Computed values

Compound & Symmetry & System & Theory & Remark & Specific surface energy [J m⁻²] \\
\hline
ordered CdS$_{0.75}$Se$_{0.25}$ & C2/m & (010)-oriented surface, 7.7 Å film & DFT (LDA) & doubtful: it includes the strain energy of another functional's geometry & 0.73 \\